First-principles data

## clean TiN(100), reaction MoO2Cl2 → MoO2Cl* + Cl* at a full inhibitor layer of 1,2,4-triazole (bound by triazole → C2H2N3* + ½ H2; 5.6 per nm²), less one molecule per cell,, 1.78 nm² of surface per supercell
r²SCAN+rVV10 results
remark: its electronic state is in doubt
net Bader charge of the reacting Ti atom at the TS: 1.91 e
net Bader charge of the reacting Mo atom at the TS: 2.50 e
net Bader charge of the reacting Cl atom at the TS: -0.71 e

## bare r-TiO2(110) (r = rutile), etch step Br2(g) → Br (on 1 O) + Br (on 1 Ti) (Br2 breaking its Br-Br bond), periodic surface cell, 1.15 nm² in area
r²SCAN+rVV10 results
remark: sensitive to the slab's thickness
Bader charge of the reacting Ti at the TS: 2.25 e
Bader charge of the reacting O at the TS: -0.99 e